Crystal	Symmetry	Case	Functional	Remark	Formation energy [eV per atom]
Al3NiMn2	P4/mmm, No. 123	-	BLYP	doubtful: it includes the strain energy of another functional's geometry	-0.4
TaBi2NaO6	R3, No. 146	R3 ordering, 46% unlike pairs	r2SCAN	-	-2.0
InAl5Zr12N6	P-62m, No. 189	-	vdW-DF2	doubtful: it includes the strain energy of another functional's geometry	-1.0
Sn3GaMg4Ba2	P-4m2, No. 115	-	r²SCAN+rVV10	doubtful: it includes the strain energy of another functional's geometry	-0.5
RuCl2F6	R-3, No. 148	-	LDA	doubtful: it includes the strain energy of another functional's geometry	-1.5
In2F3	C2/m, No. 12	-	PBEsol	-	-2.0
MnRuSr2O6	P4/mbm, No. 127	-	PBEsol	doubtful	-2.1
Lu4Sb3Se	Pmm2, No. 25	-	AM05	doubtful: it includes the strain energy of another functional's geometry	-1.1
In2Ge2S7	Fd-3m	-	SevenNet-0 (machine-learned potential)	-	-0.2
Y2Rh5P2	P4/mmm	-	PBEsol	-	-1.0
ordered Zr0.8Ti0.2Zn	P4/mmm, No. 123	-	r2SCAN	-	-0.3
LaSiBi2	P4/mmm, No. 123	-	r²SCAN+rVV10	-	-0.3